First-principles data

r²SCAN+rVV10 run on TaAs2(100) (C2/m) on SiC(110) (F-43m) (remark: this method failed a lab check: work of separation) finished: ideal work of separation (W_sep) = 2.32 J/m²
dielectric-dependent PBE0 run on film of a-AlSmO3 on InGaAs2 (remark: a learned potential made the glass; this method failed its lab check; 4f levels left out) finished: theoretical Eg (insulator) = 6.228 eV
r²SCAN+rVV10 with dielectric-dependent hybrid r²SCAN band edges run on Ge(110) (Fd-3m)/InP(110) (F-43m) (remark: this method missed its lab check) finished: conduction-band offset (Ge minus InP) = -0.03 eV; vs experiment: the interface of Ge with InP: conduction band offset = 0.04 eV (Ge's edge is the higher, (110) face, amorphous Ge on InP(110), photoemission)
r²SCAN+rVV10 run on Sb(0001) (R-3m) on Cu2GeS3(010) (Cc) (remark: this method failed a lab check: work of separation) finished: ideal work of separation (W_sep) = 0.43 J/m²
HSE06 run on B replacing Ge or Si at the interface between Ge and the Si(111) substrate, areal density 1.95 × 10¹⁴ cm⁻² finished: impurity energy at the interface relative to the Si interior = -0.55 eV, impurity energy at the interface relative to the Ge interior = 0.12 eV, E(impurity in Ge) − E(impurity in Si) = -0.68 eV
r²SCAN with HSE06 band edges run on α-Ga2O3(0001)–ZrVSi interface (remark: this method failed its lab check) finished: electron Schottky barrier = -0.08 eV, hole Schottky barrier = 4.70 eV
r²SCAN+rVV10 run on Nb4O5(100) (P42/nmc) on AlGaAs2(100) (P-4m2) [zincblende (110)] (remark: this method failed a lab check: work of separation) finished: ideal work of separation (W_sep) = 2.52 J/m²
r²SCAN+rVV10 run on ScGe2(010) (Cmcm) on CaGe2O5(010) (P-1) finished: smallest cross-interface atomic separation = 1.95 angstrom, interfacial dipole = -1.62 eV
r²SCAN+rVV10 with HSE06 band edges run on BaTiF6(11-20) (R-3m)/CdAs2(100) (I4122) finished: valence-band offset (BaTiF6 minus CdAs2) = -5.89 eV, conduction-band offset (BaTiF6 minus CdAs2) = -0.16 eV
HSE06 with spin–orbit coupling run on In0.625Ga0.375As0.6875P0.3125/In0.5Al0.5As on InP(001) finished: conduction-band offset (In0.5Al0.5As minus In0.625Ga0.375As0.6875P0.3125) = 0.437 eV, valence-band offset (In0.625Ga0.375As0.6875P0.3125 minus In0.5Al0.5As) = 0.182 eV, theoretical bandgap of In0.625Ga0.375As0.6875P0.3125 = 0.810 eV, theoretical bandgap of In0.5Al0.5As = 1.429 eV
r2SCAN run on Se_Ge at the NiGe(212)/Ge(001) interface, areal density 0.78 × 10¹⁴ cm⁻² (remark: the Fermi level reaches a band edge; an idealized interface; this method failed its lab check) finished: ΔSBH for electrons (doped − undoped) = -0.10 eV
r2SCAN run on CdSe(0001)–Gd interface finished: γ_int = -3.01 J/m²
r²SCAN+rVV10 with HSE06 band edges run on ZnS(100) (F-43m)/AlP(100) (F-43m), lattice match 2 finished: valence-band offset (ZnS minus AlP) = -0.20 eV
HSE06 run on Sn_Ge at the NiGe(101)/Ge(111) interface, areal density 1.79 × 10¹⁴ cm⁻² (remark: a coarse k-mesh; an idealized interface; the same calculation in r2SCAN failed its lab check) finished: ΔSBH for electrons (doped − undoped) = -0.01 eV
r²SCAN+rVV10 run on R-3c Cr2O3(0001) on R-3m Bi2Te3(0001) finished: ideal work of separation (W_sep) = 0.42 J/m², smallest cross-interface atomic separation = 2.80 angstrom, interfacial dipole = -0.02 eV
r²SCAN+rVV10 run on HfO2(100) (Pca21) on Mo(100) (Im-3m) (remark: an idealized interface; this method failed its lab check) finished: ion-clamped inverse interfacial capacitance Ci⁻¹ = -0.9 m²/F, frozen-ion interfacial contribution to the equivalent oxide thickness = -0.3 angstrom